First-principles data

WCl5 adsorbed on a full inhibitor layer of bis(dimethylamino)dimethylsilane (bound by SiMe2(NMe2)2 + H* → SiC4H12N* + C2H7N; 2.1 per nm²) on amorphous SiO2 with 4.1×10¹⁴ OH/cm² (1.45 nm² supercell, gas pressure 10 Pa) was studied in transition-state theory on HSE06-D3(BJ)//r2SCAN+rVV10 (remark: not checked against measurements; one patch of a glass that a learned potential made; the slab has a lower form; with estimated vibrations), where its lg θeq for molecular adsorption at 400 °C, with no reactions considered equals -5.7.